At the revTPSS level, hexagonal molybdenum monocarbide (MoC) (#194) (using the MoN cell parameters) (remark: doubtful: the average over energy may be far from the value at the Fermi level itself, and can even change the other way) shows a density of states within about 0.4 eV of the Fermi level of 0.336 states/eV per atom. According to optB88-vdW, hexagonal Ti2WMoTe8 (#187) has a density of states within about 0.4 eV of the Fermi level of 0.408 states/eV per atom. At the GGA-PBE level, VFe6Co5 (Cmmm) (+4.5% shear strain between [100] and [010]) (remark: doubtful) shows a density of states within about 0.4 eV of the Fermi level of 0.792 states/eV per atom, a spin polarisation near the Fermi level of -43.80 %, a largest spin moment on one atom of 2.792 μB, an energy relative to the unstrained cell of 8.875 meV/atom and a shear stress of 5.488 GPa. At the WC level, rhombohedral Co3NiSi8 (#166) ((0001)-plane biaxial strain: -3%) shows a density of states within about 0.4 eV of the Fermi level of 0.257 states/eV per atom.